{"compound": "BaF2 (barium difluoride)", "space_group": "#129", "method": "r2SCAN", "calculated VBM–CBM gap [eV]": 7.04, "experiment": "BaF2 (Fm-3m): band gap = 10.6 eV"}